At the PBEsol ΔSCF on r²SCAN+rVV10 geometries level, an Al atom (in AlCl2; bonded to 2 Cl, and to 2 O of the surface) of reacted AlCl3 (split into AlCl2 (on O) and Cl (on Si)) on dehydrated amorphous SiO$_{2}$ with strained, exposed Si sites and 1.4 free OH/nm² (coverage 0.69 per nm²) (remark: its lab check passed, but had no case like this; one small patch, and a learned potential made the glass; the surface is metastable, as it has a lower form; its calibration, in a metal, may not carry over; other products may be lower) shows an Al 2p3/2 core-level binding energy (CLBE, from the surface's pre-adsorption vacuum level, aligned to one measured peak) of 80.58 eV.
At the r²SCAN+rVV10 level, Ti-substituted Hf$_{0.5}$Zr$_{0.5}$O$_{2}$ (monoclinic, P21/c) with a Ti cation fraction of 6.25% (clamped to the polar phase's (111) plane at +1% biaxial strain, in its own lowest orientation, one quasi-random Hf15Zr15Ti2O64 cell) shows a mass density ρ of 8.172 g/cc and an effective frequency of the polar lattice vibrations of 335 cm-1.
At the RPA@PBEsol//r²SCAN+rVV10 level, the reaction HCl(g) → HCl(surface, split or whole) on β-Si$_{3}$N$_{4}$(10-10) with 6.8 HCl/nm² adsorbed on the bare surface (1.32 nm² cell) (remark: not checked against measurements; a rebuilt layer, which a real surface needn't reach) shows a cumulative average reaction energy up to this coverage, starting from zero of -2.62 eV.
At the PBEsol on rescaled r²SCAN geometries level, C bound to the Ti vacancy in titanium disilicide (TiSi$_{2}$) (#70) (C next to 4 Si, including the vacancy's formation, C taken from diamond, removed Ti referred to the pure element) (remark: not checked against measurements) shows an energy of solution ΔE$_{sol}$ (ZPE not included) of 5.58 eV.
At the rev-vdW-DF2 level, Ti(NH$_{2}$)(HI)I$_{2}$ on N/Ti-terminated TiN(100) (remark: this method missed its lab check; a bond is so stretched that an adsorbate may be little more than its pieces; some starts fell apart, so it may be short-lived) shows an energy of formation from Ti(s), HI(g), NH$_{3}$(g) and H$_{2}$(g) of -5.77 eV.
At the HSE level, V_O with 2 N substituting for 2 adjacent O, near the amorphous HfO$_{2}$/amorphous In$_{2}$O$_{3}$ interface (1.3 Å into the amorphous In2O3 from interface 1) (remark: one site in one model; this method missed its lab check) shows an A$_{iso}$(14N) of the atom with the highest spin population, q = +3 of 25.1 MHz.
At the CCSD(T)//ωB97X-D3(BJ) level, the gas-phase dissociative electron attachment e⁻ + C2H5F → C2H5⁻ + F (parent molecule: fluoroethane) (remark: not checked against measurements) shows a minimum energy thermochemically required for the reaction at 0 K of 5.02 eV.
According to r²SCAN, an O atom (bonded to 2 In and 2 Zn; 3.16 Å from the defect) at an O vacancy holding one H (charge +1; as H on metal; the missing O was bonded to 3 In and 1 Zn; nearest metals In at 1.9 Å, In at 2.5 Å, In at 2.5 Å, Zn at 2.6 Å and In at 3.3 Å) in amorphous In-Ga-Zn oxide (In:Ga:Zn = 5:1:3) (remark: such values missed their lab check; a learned potential made the glass; includes a lasting rearrangement of the glass) has a ¹⁷O quadrupolar coupling constant C_Q of -1.84 MHz and a η$_{Q}$ of 0.60.
According to HSE06 (partly with r²SCAN force constants) + T-matrix and Boltzmann transport, an As-for-N substitution in cubic boron nitride (charge +2, no free-carrier scattering, 1e20 defects/cm³) (remark: the same calculation in r2SCAN missed its lab check on dopants that give free carriers; rough, as its electronic state depends on the k-points; the force constants are rough) has a lattice thermal conductivity at 300 K with defect scattering from the mass difference only of 371 W m⁻¹ K⁻¹.
According to r²SCAN+rVV10//rev-vdW-DF2, Ru(CH3NC(CH3)NCH2)(Me-amd)(CO)2 adsorbed on Ru(10-15) (Me-amd: N,N'-dimethylacetamidinate) (remark: the same calculation in rev-vdW-DF2 missed its lab check; some starts fell apart, so it may be short-lived) has a formation energy relative to Ru(s), CH$_{4}$(g), NH$_{3}$(g), H$_{2}$O(g) and H$_{2}$(g) of 8.90 eV.
At the CCSD(T)//ωB97X-D3(BJ) level, the gas-phase dissociation IrO3 → IrO2 + O (remark: not checked against measurements; spin-contaminated) shows a bond dissociation energy at 0 K of 4.16 eV.
According to HSE, a vacancy of Ge next to a vacancy of Ge in diamond-cubic Ge (Fd-3m) (at the measured lattice, charge -1, spin 1/2, about Cs symmetry, nucleus: Ge with 4 Ge at 2.45 to 2.50 Å, 4.48 Å from the atom with the most spin, mean of 2 alike) (remark: this charge is never the stable one; may be spin-contaminated; the isotropic part lacks core polarization) has an a$_{iso}$(⁷³Ge) of -12.2 MHz and a ⁷³Ge axial hyperfine parameter b (defined by A∥ = a + 2b) of -2.24 MHz.
According to rev-vdW-DF2, the reaction Ru(EtCp)2* → Ru(cyclo[C(CHCH3)CHCHCHCH])(EtCp)* + H* on Al-terminated RuAl(100) has a length of the breaking C-H bond in the transition state of 1.54 Å, a ν‡ (magnitude of the imaginary frequency, fixed slab) of 1290 cm-1, a net Bader charge of the adsorbate at the transition state of -0.70 e and a zero-point vibrational energy correction to the forward reaction barrier of -0.18 eV.
According to scalar-relativistic Hartree-Fock, an isolated neutral F–Si atom pair (lowest electronic state found, relative to the separate atoms) (remark: not checked against measurements) has an interatomic potential energy U(r) at r = 0.35 Å of 863.3 eV, an interatomic potential energy U(r) at r = 0.4 Å of 611.0 eV, an interatomic potential energy U(r) at r = 0.45 Å of 446.8 eV, an interatomic potential energy U(r) at r = 0.5 Å of 337.2 eV, an interatomic potential energy U(r) at r = 0.6 Å of 209.5 eV and an interatomic potential energy U(r) at r = 0.7 Å of 133.6 eV.
According to GGA-PBEsol, Pca2₁ Hf$_{0.5}$Zr$_{0.5}$O$_{2}$ with 6.25% Sc on cation sites, compensated by vacancies on 1.56% of O sites ((001) film at -2% biaxial strain, one quasi-random Hf15Zr15Sc2O63 cell, uniform polarization reversal with the polar and spacer layers swapping roles) (remark: not checked against measurements) has an energy barrier for polarization reversal of 52.9 meV per formula unit, a reaction energy of polarization switching, E$_{final}$ − E$_{initial}$, without dopant rearrangement of 18.5 meV per formula unit and a spontaneous polarisation along c, taken as half the switched charge of 55.9 μC/cm2.
At the LAK on r²SCAN geometries level, an O atom (bonded to 1 In and 2 Zn; 3.30 Å from the defect) at an O vacancy (charge 0; the missing O was bonded to 1 In, 2 Ga and 1 Zn; nearest metals Ga at 1.6 Å, Ga at 1.7 Å, Zn at 1.8 Å, In at 2.8 Å and Ga at 3.2 Å) in amorphous phase of In-Ga-Zn-O with 1:3:6 cation stoichiometry (remark: such values missed their lab check; a learned potential made the glass; the sign means little, as η is near 1) shows a ¹⁷O quadrupolar coupling constant C_Q of -3.46 MHz.
According to r²SCAN+rVV10, Li (single atom) / free-standing pristine 1L 1H-MoSe$_{2}$ (where it lands) (remark: the spin state depends on the k-mesh) has a local magnetic moment on the Li atom from Hirshfeld partitioning of 0.00 μ_B and a total spin magnetic moment of 1 μ_B.
At the scalar-relativistic r²SCAN level, an isolated neutral Mg–Ga atom pair (lowest electronic state found, classical scattering by the repulsive part of the potential, Mg striking Ga at rest, by laboratory energy) (remark: not checked against measurements) shows a cross-section for nuclear stopping at an energy of 135 eV of 152 eV Å², a cross-section for nuclear stopping at an energy of 405 eV of 270 eV Å², a cross-section for nuclear stopping at an energy of 1349 eV of 435 eV Å² and a cross-section for nuclear stopping at an energy of 4046 eV of 598 eV Å².
According to rev-vdW-DF2//r²SCAN+rVV10, the reaction PH3(g) → PH2* + H* (dissociative adsorption; PH2 goes to the Si atom and H to the C atom) at an atom of a step's edge and the lower terrace's nearest (bare Si and bare C) on otherwise H-covered 4H-SiC(000-1) with bilayer steps (2.62 nm² cell) (remark: not checked against measurements) has an adsorption energy before reaction (negative if bound) of -1.34 eV and an overall reaction energy, from the separated reactants to the product of -3.56 eV.
According to RPBE//rev-vdW-DF2, the surface reaction CH$_{3}$NCHO(ads) + O(ads) → CH$_{3}$NCO(ads) + OH(ads) on Cu(111) (remark: not checked against measurements) has a surface reaction energy ΔE, each adsorbate in its own cell of 0.34 eV.
According to RPBE//rev-vdW-DF2, Ir(acac)3(ad) → Ir(CH$_{3}$C(O)CC(CH$_{3}$)O)(acac)2(ad) + H(ad) at the iridium (111) surface (acac: acetylacetonate) has an apparent activation energy relative to the gas-phase reactant of 2.08 eV.
According to HSE06 on r²SCAN+rVV10 geometries, Pca2₁ ZrO$_{2}$ with 6.25% In on cation sites, compensated by vacancies on 1.56% of O sites (stress-free, one quasi-random Zr30In2O63 cell, lowest unconstrained path found for polarization reversal in 32 formula units) has a computed band gap E$_{g}$ (at the transition state) of 5.01 eV.
At the rev-vdW-DF2 level, CH3CHCH2 adsorbed on Mo(110) (remark: this method missed its lab check) shows a ΔE$_{ads}$ (negative for stable adsorption) of -1.74 eV and a formation energy relative to CH$_{4}$(g) and H$_{2}$(g) of 1.10 eV.
According to LAK on r²SCAN geometries, an In atom (bonded to 5 O; 3.99 Å from the defect) at interstitial H (charge -1; as a hydroxyl; nearest metals In at 2.7 Å, In at 2.8 Å, In at 2.8 Å, Ga at 2.9 Å and Zn at 3.3 Å) in amorphous In-Ga-Zn oxide (In:Ga:Zn = 3:1:2) (remark: such values missed their lab check, which had only other elements; a learned potential made the glass; it may ionize in a larger cell; metals trap two of the electrons, and in HSE06 such forms are almost never as stable as charge +1) has a ¹¹⁵In NMR quadrupolar coupling parameter C_Q of 285 MHz.